Compound, Symmetry, Functional, Calculated band gap [eV]
BeSiB₂N₄, Pmn2₁, GW (G0W0 from r2SCAN), 6.92
BaTcO₃, P6₃/mmc, HSE06, 2.87